Simulation summary

Compound & Symmetry & Method & Formation energy [eV per atom] \\
\hline
Rb2LiAlBr6 & P-3m1 & r2SCAN+rVV10 & -1.69 \\
La3CoGe3 & C2/m & r2SCAN & -0.76 \\
ZrNiPt$_{2}$ & I4/mmm, no. 139 & r2SCAN & -0.87 \\
PbMgCd2F8 & P2/m & r2SCAN & -2.78 \\